r2SCAN+rVV10 predicts that SiO(SO3) [P3m1] has a cell volume per atom of 13.7 Å^3/atom. r²SCAN predicts that Ta3Fe6ZnGeSb [Imm2] has a cell volume per atom of 13.6 Å^3/atom. r2SCAN+U+rVV10 gives V(AsO4)F [C2/m] a cell volume per atom of 13.3 Å^3/atom. r2SCAN+U predicts that Fe2Sc2OF10 [Fmmm] has a cell volume per atom of 15.9 Å^3/atom. r2SCAN+rVV10 predicts that 2H-AlP has a cell volume per atom of 20.5 Å^3/atom. r²SCAN predicts that MnV11N6H2 [Imm2] has a cell volume per atom of 9.5 Å^3/atom. r2SCAN+U gives Cr2Si5O12 [P-1] a cell volume per atom of 15.1 Å^3/atom. r²SCAN predicts that DyNiSb2 [P4/nmm] has a cell volume per atom of 22.1 Å^3/atom. r²SCAN gives SiBr [P-3m1] a cell volume per atom of 28.0 Å^3/atom. r²SCAN predicts that Mn5SiB2 [I4/mcm] has a cell volume per atom of 10.1 Å^3/atom. r2SCAN+rVV10 gives CoCu2GeAs3 [Pc] a cell volume per atom of 15.2 Å^3/atom. GGA-PBEsol predicts that La2CuIn [Fm-3m] has a cell volume per atom of 26.9 Å^3/atom. r²SCAN gives CaNb2S6 [P1] a cell volume per atom of 23.3 Å^3/atom. r2SCAN+U gives Zr2VO5 [Cc] a cell volume per atom of 12.6 Å^3/atom. r²SCAN gives BaNbN2 [P4/nmm] a cell volume per atom of 17.4 Å^3/atom. r2SCAN+rVV10 gives ZrTaV2Se6 [P-3c1] a cell volume per atom of 20.8 Å^3/atom.